Relaxed structures from a DFT study of F on C's site at the Si core of the 90° Shockley partial in SiC (F-43m)

They can include metastable forms and reference structures, such as a clean host or a free molecule. Learned potentials proposed many of the starting structures, and made any amorphous part.

The defect in the dipole's cell (C287FSi288, charge +3), relaxed in r2SCAN:
576
Lattice="15.0888 -15.1411 0.0158 16.9147 15.1411 -0.0209 0 0 12.3218" pbc="T T T"
Si 17.449 -12.268 0.014
C 17.395 -10.388 0.012
Si 13.834 -9.779 0.009
Si 19.14 -9.722 0.009
C 8.444 -7.892 0.014
C 19.137 -7.858 0.008
Si 15.607 -7.251 0.005
Si 20.907 -7.242 0.005
C 20.929 -5.374 0.007
Si 22.702 -4.778 0.022
Si 6.622 -4.714 0.008
Si 17.432 -4.728 0.002
C 22.754 -2.896 0.022
C 27.851 -2.915 0.006
C 12.186 -2.827 0.001
C 6.602 -2.747 0.008
Si 2.885 -2.196 0.006
Si 14.03 -2.202 0.001
C 2.626 -0.305 0.019
C 14.243 -0.315 0.009
C 16.258 2.212 -0.003
C 27.27 2.155 0.004
C 5.841 2.344 0.012
C 11.013 2.305 -0.001
Si 18.071 2.845 -0.007
Si 29.043 2.826 -0.007
Si 12.789 2.883 -0.002
C 12.846 4.75 0.004
C 18.147 4.736 -0.001
C 23.547 4.678 0.027
Si 25.35 5.316 0.002
Si 14.619 5.374 0
Si 19.948 5.355 0.003
C 9.342 7.25 -0.004
C 14.632 7.252 0.005
C 19.971 7.26 0
Si 11.108 7.861 0.018
Si 16.4 7.887 -0.002
Si 21.762 7.884 0.004
C 11.085 9.719 0.046
C 16.369 9.776 -0.006
C 21.75 9.807 -0.006
Si 12.832 10.359 0.004
Si 18.133 10.409 -0.01
C 18.046 12.302 -0.018
Si 10.754 0.468 0.094
Si 23.541 2.751 0.063
Si 24.526 -2.32 0.169
Si 6.094 0.513 0.155
C 25.059 -0.498 0.605
Si 8.473 0.543 1.193
C 26.594 -0.493 1.315
C 13.056 -12.936 1.546
C 14.739 -10.404 1.549
Si 16.5 -9.761 1.55
C 11.133 -7.896 1.546
C 16.491 -7.879 1.546
C 21.779 -7.878 1.543
Si 12.932 -7.261 1.546
Si 23.549 -7.282 1.55
Si 18.259 -7.239 1.547
C 12.967 -5.356 1.544
C 18.292 -5.362 1.543
C 7.555 -5.311 1.546
Si 9.373 -4.72 1.521
Si 14.775 -4.731 1.543
Si 20.068 -4.745 1.546
C 20.149 -2.865 1.538
C 3.839 -2.816 1.548
C 14.874 -2.838 1.543
C 9.412 -2.736 1.48
Si 11.331 -2.167 1.527
Si 16.695 -2.203 1.536
C 22.168 -0.379 1.486
C 16.917 -0.317 1.521
Si 13.43 0.339 1.549
Si 18.752 0.314 1.495
Si 30.175 0.312 1.51
C 3.257 2.241 1.545
C 13.611 2.218 1.539
C 18.949 2.201 1.525
C 8.436 2.375 1.489
Si 20.789 2.803 1.531
Si 15.409 2.852 1.536
Si 4.96 2.952 1.527
Si 10.187 2.969 1.524
C 15.482 4.736 1.54
C 20.841 4.709 1.54
C 26.244 4.66 1.537
C 10.214 4.806 1.538
Si 6.698 5.415 1.517
Si 11.987 5.392 1.543
Si 17.269 5.368 1.538
C 22.667 7.248 1.547
C 17.289 7.26 1.539
Si 13.75 7.878 1.546
Si 19.071 7.888 1.539
C 13.719 9.753 1.547
C 19.047 9.788 1.533
Si 15.467 10.397 1.535
Si 20.822 10.422 1.534
C 15.38 12.283 1.522
Si 17.116 12.931 1.52
C 16.901 14.824 1.516
Si 14.81 -12.291 1.551
C 20.027 -10.344 1.553
Si 11.131 -9.816 1.551
Si 7.544 -7.257 1.556
C 23.544 -5.44 1.558
Si 25.295 -4.832 1.624
Si 21.925 -2.268 1.552
Si 26.969 -2.327 1.554
Si 5.611 -2.16 1.566
C 5.263 -0.272 1.605
C 11.601 -0.288 1.568
Si 3.41 0.359 1.555
Si 26.268 2.72 1.551
Si 22.651 5.319 1.565
C 11.989 7.248 1.556
C 25.266 -2.991 1.714
C 24.382 2.106 1.655
Si 23.919 0.232 1.867
Si 8.51 -2.134 3.039
C 29.286 -0.336 3.01
C 8.79 -0.237 2.954
Si 21.336 0.27 3.015
Si 27.403 0.263 2.962
Si 7.594 2.963 3.032
C 15.716 -12.923 3.093
Si 17.451 -12.267 3.098
C 12.052 -10.427 3.088
C 17.394 -10.392 3.092
Si 13.832 -9.783 3.087
Si 19.14 -9.737 3.094
C 8.443 -7.893 3.094
C 13.825 -7.888 3.084
C 19.131 -7.876 3.089
Si 10.239 -7.254 3.083
Si 15.607 -7.253 3.085
Si 20.895 -7.262 3.085
C 15.646 -5.364 3.081
C 20.905 -5.41 3.085
C 10.262 -5.314 3.074
Si 22.672 -4.838 3.091
Si 6.642 -4.676 3.091
Si 12.088 -4.714 3.082
Si 17.433 -4.729 3.082
C 22.677 -3.015 3.088
C 27.854 -2.901 3.101
C 12.157 -2.807 3.086
C 17.532 -2.844 3.076
C 6.628 -2.703 3.083
Si 2.872 -2.203 3.087
Si 14.022 -2.196 3.083
Si 19.326 -2.219 3.075
C 2.626 -0.304 3.097
C 14.247 -0.309 3.086
C 19.538 -0.332 3.052
Si 0.81 0.329 3.077
Si 16.084 0.328 3.071
Si 10.805 0.41 3.08
Si 5.792 0.519 3.124
C 16.266 2.213 3.071
C 21.652 2.157 3.094
C 27.245 2.161 3.063
C 5.848 2.324 3.082
C 10.985 2.266 3.067
Si 18.078 2.842 3.069
Si 29.031 2.815 3.06
Si 12.785 2.872 3.076
C 12.838 4.743 3.084
C 18.151 4.735 3.075
C 23.543 4.678 3.127
C 7.575 4.8 3.065
Si 25.351 5.314 3.085
Si 9.343 5.416 3.075
Si 14.618 5.37 3.081
Si 19.951 5.353 3.08
C 14.629 7.249 3.084
C 9.337 7.259 3.084
C 19.974 7.261 3.078
Si 11.11 7.857 3.101
Si 16.398 7.885 3.079
Si 21.767 7.889 3.084
C 11.093 9.704 3.129
C 16.366 9.773 3.075
C 21.76 9.818 3.073
Si 12.831 10.362 3.093
Si 18.128 10.405 3.071
C 18.038 12.298 3.062
Si 14.47 12.917 3.055
Si 23.53 2.752 3.184
Si 24.358 -2.344 3.267
C 23.843 -0.511 3.731
C 22.301 -0.499 4.402
C 26.738 -0.38 4.548
Si 8.368 0.541 4.527
C 13.04 -12.94 4.622
Si 14.802 -12.296 4.629
C 14.734 -10.408 4.629
C 20.034 -10.36 4.635
Si 11.15 -9.792 4.628
Si 16.497 -9.764 4.631
C 11.143 -7.882 4.62
C 16.488 -7.882 4.627
C 21.778 -7.871 4.627
Si 7.542 -7.251 4.635
Si 12.937 -7.255 4.621
Si 23.549 -7.27 4.64
Si 18.256 -7.242 4.626
C 12.973 -5.355 4.615
C 18.287 -5.368 4.624
C 23.546 -5.422 4.645
C 7.549 -5.311 4.628
Si 20.062 -4.759 4.623
Si 9.361 -4.683 4.619
Si 14.778 -4.73 4.619
C 20.135 -2.888 4.619
C 3.824 -2.824 4.622
C 14.881 -2.839 4.614
C 9.384 -2.733 4.604
Si 21.907 -2.324 4.61
Si 26.964 -2.27 4.631
Si 5.595 -2.186 4.624
Si 11.285 -2.163 4.633
Si 16.697 -2.201 4.615
C 16.918 -0.315 4.608
Si 18.732 0.318 4.596
Si 30.151 0.309 4.571
Si 3.416 0.364 4.634
Si 13.429 0.352 4.625
C 3.264 2.241 4.623
C 13.622 2.229 4.615
C 18.938 2.206 4.612
C 8.44 2.334 4.6
Si 20.77 2.818 4.618
Si 26.339 2.801 4.636
Si 15.42 2.854 4.613
Si 10.219 2.952 4.617
C 15.488 4.739 4.619
C 20.834 4.719 4.625
C 26.28 4.706 4.62
C 10.212 4.791 4.616
Si 22.644 5.331 4.647
Si 6.696 5.421 4.609
Si 11.991 5.39 4.629
Si 17.274 5.368 4.617
C 11.988 7.246 4.639
C 17.29 7.259 4.618
C 22.663 7.253 4.628
Si 13.752 7.876 4.627
Si 19.07 7.884 4.619
C 13.721 9.747 4.627
C 19.043 9.784 4.612
Si 15.467 10.399 4.615
Si 20.818 10.412 4.613
C 15.378 12.288 4.601
Si 17.115 12.931 4.602
C 16.894 14.825 4.587
Si 25.304 -4.819 4.684
C 25.281 -2.97 4.739
C 5.285 -0.282 4.653
C 11.523 -0.264 4.65
C 24.556 2.14 4.74
Si 4.979 2.927 4.651
Si 24.989 0.258 4.953
C 7.804 -0.308 6.033
Si 21.508 0.262 6.045
C 10.275 -5.34 6.137
C 12.189 -2.822 6.139
Si 8.328 -2.182 6.107
Si 14.034 -2.197 6.15
C 14.275 -0.31 6.143
C 19.621 -0.334 6.098
C 29.37 -0.339 6.129
Si 16.086 0.329 6.141
Si 27.57 0.262 6.082
C 21.683 2.159 6.135
Si 7.58 2.969 6.15
C 7.578 4.806 6.144
C 18.045 12.303 6.145
Si 14.478 12.909 6.144
C 15.714 -12.924 6.168
Si 17.45 -12.271 6.179
C 12.056 -10.42 6.169
C 17.395 -10.391 6.17
Si 13.834 -9.779 6.17
Si 19.141 -9.727 6.169
C 8.444 -7.889 6.174
C 13.825 -7.884 6.164
C 19.137 -7.861 6.164
Si 10.243 -7.258 6.157
Si 15.607 -7.25 6.166
Si 20.905 -7.241 6.167
C 15.645 -5.359 6.162
C 20.928 -5.374 6.168
Si 22.702 -4.777 6.184
Si 6.601 -4.716 6.171
Si 12.093 -4.723 6.15
Si 17.432 -4.726 6.162
C 22.754 -2.896 6.184
C 27.853 -2.913 6.168
C 6.532 -2.812 6.165
C 17.534 -2.838 6.157
Si 2.886 -2.204 6.172
Si 19.335 -2.215 6.15
C 2.657 -0.308 6.179
Si 0.817 0.329 6.156
Si 6.054 0.388 6.208
C 16.268 2.215 6.154
C 27.27 2.155 6.166
C 5.876 2.268 6.166
C 11.077 2.367 6.157
Si 18.075 2.846 6.152
Si 23.541 2.752 6.225
Si 29.044 2.825 6.154
Si 12.836 2.918 6.162
C 18.149 4.736 6.159
C 23.546 4.679 6.188
C 12.868 4.776 6.166
Si 25.35 5.319 6.163
Si 9.346 5.411 6.159
Si 14.634 5.388 6.163
Si 19.947 5.352 6.164
C 9.341 7.254 6.162
C 14.639 7.262 6.166
C 19.967 7.253 6.161
Si 11.108 7.864 6.182
Si 16.404 7.892 6.16
Si 21.755 7.878 6.166
C 11.085 9.722 6.208
C 16.37 9.78 6.156
C 21.735 9.786 6.155
Si 12.833 10.361 6.166
Si 18.133 10.409 6.153
Si 24.526 -2.32 6.331
Si 10.941 0.526 6.261
C 25.058 -0.498 6.767
Si 8.847 0.52 7.301
C 26.593 -0.492 7.477
C 9.424 -2.767 7.592
C 22.166 -0.378 7.648
C 8.452 2.317 7.649
C 13.059 -12.936 7.707
Si 14.814 -12.293 7.713
C 14.74 -10.405 7.709
C 20.027 -10.35 7.697
Si 11.132 -9.816 7.708
Si 16.502 -9.763 7.711
C 11.134 -7.899 7.699
C 16.491 -7.879 7.706
C 21.776 -7.872 7.705
Si 12.931 -7.26 7.703
Si 23.548 -7.28 7.715
Si 7.545 -7.249 7.716
Si 18.259 -7.238 7.705
C 12.968 -5.354 7.697
C 18.291 -5.361 7.702
C 23.544 -5.438 7.721
C 7.556 -5.308 7.703
Si 9.376 -4.697 7.656
Si 14.774 -4.727 7.7
Si 20.067 -4.743 7.706
C 20.147 -2.863 7.699
C 3.837 -2.815 7.717
C 14.874 -2.832 7.698
Si 21.924 -2.267 7.713
Si 26.969 -2.327 7.715
Si 5.612 -2.155 7.727
Si 11.347 -2.162 7.667
Si 16.695 -2.199 7.695
C 11.754 -0.298 7.714
C 16.917 -0.313 7.682
Si 13.504 0.336 7.702
Si 18.752 0.315 7.656
Si 30.185 0.313 7.672
Si 3.476 0.354 7.726
C 3.257 2.236 7.696
C 13.642 2.224 7.699
C 18.95 2.202 7.687
Si 26.268 2.721 7.712
Si 20.79 2.804 7.693
Si 4.962 2.933 7.69
Si 15.426 2.857 7.7
Si 10.21 2.967 7.695
C 15.493 4.741 7.702
C 20.842 4.71 7.702
C 26.244 4.66 7.698
C 10.219 4.805 7.704
Si 22.651 5.321 7.727
Si 6.691 5.423 7.681
Si 11.995 5.394 7.707
Si 17.275 5.372 7.7
C 22.667 7.249 7.708
C 11.991 7.25 7.718
C 17.292 7.263 7.701
Si 13.753 7.881 7.708
Si 19.072 7.89 7.7
C 13.721 9.755 7.709
C 19.048 9.789 7.696
Si 15.47 10.4 7.697
Si 20.824 10.423 7.695
C 15.385 12.286 7.685
Si 17.123 12.932 7.686
C 16.922 14.825 7.681
Si 25.295 -4.831 7.787
C 5.317 -0.259 7.764
C 24.381 2.106 7.816
C 25.266 -2.991 7.876
Si 23.917 0.232 8.028
C 9.159 -0.311 8.934
Si 8.617 -2.147 9.149
Si 27.405 0.264 9.121
C 12.053 -10.426 9.247
Si 13.832 -9.782 9.247
Si 19.141 -9.736 9.246
C 13.824 -7.886 9.244
C 19.13 -7.874 9.245
Si 10.243 -7.261 9.234
Si 15.607 -7.251 9.245
Si 20.893 -7.257 9.245
C 15.643 -5.361 9.241
C 20.903 -5.406 9.246
C 10.273 -5.337 9.209
Si 6.659 -4.652 9.246
Si 12.091 -4.717 9.235
Si 17.431 -4.728 9.242
C 22.676 -3.014 9.249
C 12.17 -2.811 9.238
C 17.529 -2.842 9.238
C 6.67 -2.665 9.244
Si 14.028 -2.192 9.241
Si 19.323 -2.218 9.237
C 19.534 -0.331 9.216
C 29.29 -0.336 9.17
Si 0.842 0.33 9.243
Si 10.893 0.347 9.223
Si 16.092 0.329 9.244
Si 21.334 0.271 9.178
C 11.009 2.235 9.221
C 16.272 2.214 9.239
C 27.246 2.161 9.224
C 5.802 2.38 9.239
Si 18.08 2.844 9.233
Si 29.033 2.815 9.22
Si 12.791 2.863 9.235
Si 7.553 2.975 9.184
C 12.843 4.738 9.243
C 18.154 4.738 9.238
C 7.58 4.81 9.217
Si 25.35 5.314 9.245
Si 9.345 5.413 9.239
Si 14.62 5.369 9.242
Si 19.954 5.357 9.242
C 14.631 7.248 9.245
C 9.339 7.258 9.246
C 19.979 7.267 9.239
Si 16.4 7.887 9.241
Si 21.772 7.898 9.243
C 16.369 9.776 9.237
C 21.772 9.831 9.234
Si 18.133 10.41 9.234
C 18.047 12.304 9.228
Si 14.472 12.918 9.216
C 15.721 -12.923 9.254
Si 17.459 -12.275 9.259
C 17.396 -10.395 9.251
C 8.444 -7.894 9.253
Si 22.671 -4.836 9.253
C 27.855 -2.9 9.262
Si 2.888 -2.193 9.254
C 2.674 -0.297 9.271
C 14.27 -0.306 9.267
Si 5.978 0.535 9.33
C 21.651 2.158 9.256
Si 23.529 2.752 9.346
C 23.543 4.678 9.288
Si 11.111 7.855 9.264
C 11.095 9.704 9.291
Si 12.832 10.362 9.255
Si 24.358 -2.343 9.428
C 23.841 -0.511 9.892
Si 8.105 0.557 10.075
C 22.3 -0.499 10.563
C 9.456 -2.817 10.737
C 26.738 -0.38 10.706
Si 30.155 0.31 10.729
C 8.414 2.257 10.729
C 16.898 14.825 10.743
C 13.042 -12.939 10.783
Si 14.805 -12.296 10.789
C 14.735 -10.407 10.79
C 20.026 -10.336 10.796
Si 11.15 -9.792 10.789
Si 16.499 -9.765 10.79
C 11.142 -7.882 10.781
C 16.488 -7.882 10.787
C 21.778 -7.865 10.784
Si 7.545 -7.254 10.794
Si 12.936 -7.254 10.783
Si 23.549 -7.269 10.8
Si 18.256 -7.243 10.786
C 12.97 -5.353 10.778
C 18.286 -5.368 10.784
C 23.546 -5.421 10.805
C 7.562 -5.31 10.787
Si 20.061 -4.758 10.784
Si 25.304 -4.819 10.844
Si 9.394 -4.739 10.755
Si 14.777 -4.729 10.782
C 20.133 -2.887 10.78
C 3.854 -2.805 10.788
C 14.877 -2.838 10.781
Si 21.906 -2.324 10.771
Si 26.964 -2.27 10.792
Si 11.321 -2.179 10.793
Si 16.695 -2.201 10.78
Si 5.627 -2.118 10.788
C 11.526 -0.285 10.845
C 16.915 -0.315 10.783
Si 13.412 0.341 10.807
Si 18.73 0.318 10.764
Si 3.477 0.359 10.833
C 3.258 2.241 10.793
C 13.612 2.219 10.784
C 18.937 2.207 10.777
Si 20.769 2.818 10.781
Si 26.339 2.8 10.797
Si 10.182 2.893 10.759
Si 15.412 2.85 10.778
Si 4.956 2.954 10.787
C 15.485 4.736 10.782
C 20.835 4.72 10.787
C 26.28 4.705 10.781
C 10.203 4.755 10.77
Si 22.644 5.332 10.808
Si 6.693 5.427 10.762
Si 11.979 5.37 10.785
Si 17.272 5.368 10.779
C 11.984 7.233 10.799
C 17.292 7.261 10.78
C 22.665 7.256 10.789
Si 13.748 7.869 10.787
Si 19.075 7.89 10.779
C 13.72 9.742 10.788
C 19.054 9.792 10.774
Si 15.467 10.397 10.775
Si 20.831 10.432 10.77
C 15.379 12.287 10.762
Si 17.117 12.932 10.762
C 25.281 -2.97 10.9
C 5.308 -0.231 10.91
C 24.557 2.14 10.901
Si 24.989 0.258 11.113
F 8.071 -0.692 11.235
Si 8.454 -2.412 12.237
Si 21.509 0.261 12.207
Si 27.569 0.262 12.241
C 15.712 -12.922 12.333
C 12.056 -10.419 12.331
C 13.824 -7.883 12.326
Si 10.245 -7.266 12.325
C 15.644 -5.361 12.324
C 10.276 -5.346 12.313
Si 12.097 -4.727 12.322
C 17.534 -2.841 12.32
Si 19.335 -2.217 12.312
C 19.623 -0.335 12.261
C 29.368 -0.339 12.286
Si 0.806 0.329 12.317
Si 16.069 0.327 12.315
C 21.684 2.158 12.297
Si 7.572 2.968 12.276
C 7.58 4.807 12.287
Si 9.346 5.404 12.308
Si 14.476 12.908 12.303
